{"formula": "CaLu2O4", "sg": "Fd-3m", "xc": "TASK", "electron effective mass [m_0]": 0.68}
{"formula": "ordered BaZn2Al0.5Ga0.5Ge", "sg": "Amm2", "xc": "PET-MAD-S 1.6 (machine-learned potential)", "remark": "without LO-TO splitting", "maximum zone-center phonon frequency (no LO-TO splitting) [1/cm]": 276}
{"formula": "Ti2Rh4SiGe", "sg": "Cmmm", "xc": "SevenNet-0 (machine-learned potential)", "highest zone-center phonon frequency of the computed cell [1/cm]": 259.3}
{"formula": "RbCl2", "sg": "I4/mmm", "xc": "HSE06", "enthalpy of formation [eV per atom]": -1.40}